Computed values

Formula  Symmetry  Functional  Remark  ΔEf [eV per atom]  observed
Co2Ge2W  I4/mmm  PBEsol  -  0.22  -
Pd8SbZn2  C2/m  WC  doubtful: it includes the strain energy of another functional's geometry  -0.39  -
Ca2LuO6W  C2/m  PBEsol  -  -2.93  -
AgSbTe2  Amm2  r²SCAN  -  0.00  AgSbTe2 (Fm-3m): formation enthalpy -44.5 kJ/mol (298 K, EMF)
CdHg3Sn2Si2P8  C2  r²SCAN  -  -0.05  -
AlCuS2  R-3m  HSE06  -  -0.86  -
CrIr6V  P4/mmm  LDA  -  -0.33  -
ordered Mg3In0.5Al0.5  P4/mmm  PET-OMAD-S (machine-learned potential)  -  -0.04  -